Simulation summary

N interstitial in a stack of amorphous Al2O3 between two TiN(001) electrodes (1.7 Å from the outermost electrode layer at interface 1, areal density 8.6×10¹³ cm⁻²) was studied in DFT-r2SCAN (remark: one site in one model), where its Bader electron transfer from the defect to the electrode equals -1.59, its nearest-neighbour distance of the N atom (N–Al) equals 1.87 Å and its Q_Bader(N) equals -1.85 e.

Within LAK, oxygen interstitial in an amorphous Al2O3 capacitor stack with TaN(001) electrodes and 4.8 additional O atoms per nm² (2.0 Å from the outermost electrode layer at interface 2, areal density 8.0×10¹³ cm⁻²) (remark: one site in one model; the defect moves or rebonds away from this site) is found to have a Bader electron transfer from the defect to the electrode of -0.81 and a Q_Bader(O) of -1.22 e.

Within DFT-r2SCAN, interstitial F in a stack of orthorhombic Hf0.5Zr0.5O2 between TiN(111) electrodes (1.1 Å from the outermost electrode layer at interface 1, areal density 6.3×10¹³ cm⁻²) (remark: one site in one model) is found to have a Bader electron transfer from the defect to the electrode of -0.42, a nearest-neighbour distance of the F atom (F–Zr) of 2.16 Å and a Q_Bader(F) of -0.84 e.

interstitial Cl in a stack of amorphous Al2O3 between Mo(110) electrodes (2.6 Å from the electrode's outer plane at interface 1, 8.9×10¹³ per cm²) was studied in DFT-PBEsol (remark: one site in one model), where its Bader electron transfer from the defect to the electrode equals -0.43 and its Q_Bader(Cl) equals -0.74 e.

Within LAK, La on Al's site in a stack of amorphous Al2O3 between W(110) electrodes with 6.2 more O per nm² (9.5 Å from the electrode's outer plane at interface 1, in the amorphous Al2O3, at a site bonded to 5 O, 8.8×10¹³ per cm²) (remark: one site in one model; unstable Bader basins) is found to have a Bader electron transfer from the defect to the electrode of 0.00 and a Q_Bader(La) of 2.18 e.

Within LAK, N-for-O substitution in the TaN(001)/a-HfO2/TaN(001) stack (excess O: 4.8 nm⁻²) (2.1 angstrom from the electrode's outer atomic plane at interface no. 1, bonding partners 2 Hf and 1 Ta, 8.0×10¹³ per square centimetre) (remark: one site in one model) is found to have a Bader electron transfer from the defect to the electrode of -0.34 and a Q_Bader(N) of -1.62 e.

an O vacancy in a stack of orthorhombic Hf0.5Zr0.5O2 between W(001) electrodes (1.9 Å from the electrode's outer plane at interface 2, at a site bonded to 1 W + 2 Zr, 7.5×10¹³ per cm²) was studied in DFT-PBEsol (remark: one site in one model), where its Bader electron transfer from the defect to the electrode equals 0.52.

Within LAK, single missing O atom in a stack of amorphous SiO2 between two TiN(001) electrodes with 1.7 further O atoms per nm² (interface #1, 3.9 Å from the electrode's outermost atomic layer, in amorphous SiO2, CN = 2 (Si), 8.6×10¹³/cm²) (remark: one site in one model) is found to have a Bader electron transfer from the defect to the electrode of 0.03.

N-for-O substitution in the TaN(001)/a-SiO2/TaN(001) stack (excess O: 4.0 nm⁻²) (2.3 angstrom from the electrode's outer atomic plane at interface no. 1, bonding partners 1 Si and 1 Ta, 8.0×10¹³ per square centimetre) was studied in DFT-r2SCAN (remark: one site in one model), where its Bader electron transfer from the defect to the electrode equals -0.23, its nearest-neighbour distance of the N atom (N–Si) equals 1.69 Å and its Q_Bader(N) equals -1.68 e.

Within DFT-HSE06, interstitial O in a stack of monoclinic HfO2(010) between Pt(111) electrodes (1.9 Å from the electrode's outer plane at interface 1, 9.4×10¹³ per cm²) (remark: one site in one model; run without spin) is found to have a Bader electron transfer from the defect to the electrode of -0.91 and a Q_Bader(O) of -1.18 e.

Within LAK, N-for-O substitution in a monoclinic HfO2(010) stack with W(110) electrodes on both sides (1.5 angstrom from the electrode's outer atomic plane at interface no. 1, bonding partners 1 Hf and 2 W, 9.4×10¹³ per square centimetre) (remark: one site in one model; the defect moves or rebonds away from this site) is found to have a Bader electron transfer from the defect to the electrode of -0.41 and a Q_Bader(N) of -1.76 e.

substitutional Y at the Si site in an amorphous SiO2 stack between Ru(0001) electrodes with 1.1 extra O/nm² (2.6 Å from the outermost electrode plane at interface 1, site bonded to 4 O, 10.5×10¹³ cm⁻²) was studied in DFT-PBEsol (remark: one site in one model), where its Bader electron transfer from the defect to the electrode equals -0.24 and its Q_Bader(Y) equals 2.11 e.